| compound | symmetry | functional | E_f [eV atom⁻¹] |
|---|---|---|---|
| NbSiTe | P4/nmm | r2SCAN+D4 | -0.6 |